DFT results

Ga1 N1 Ti3 [Pm-3m]; r2SCAN; density ρ 5.51 g/cm³; cohesive energy of the solid 5.40 eV per atom; N(E_F) 0.824 per eV per atom
Ca1 La1 O12 Sc2 Ta4 [Pmmm]; r2SCANh; density ρ 7.86 g/cm³; E_hull (compound itself excluded from the hull) 35 meV per atom
C4 I5 K2 Pt2 Rb7 [P21/m]; r2SCAN+rVV10; density ρ 3.92 g/cm³; E_hull (compound itself excluded from the hull) 19 meV per atom
Cr1 Ge4 [Pmma]; r2SCAN; density ρ 5.39 g/cm³; E_hull (compound itself excluded from the hull) 47 meV per atom; cohesive energy of the solid 3.76 eV per atom; N(E_F) 0.05 per eV per atom